First-principles data

PBE gives Sn2TaGeO8 (Pmm2) (remark: doubtful: it includes the strain energy of another functional's geometry) a formation energy of -1.64 eV per atom.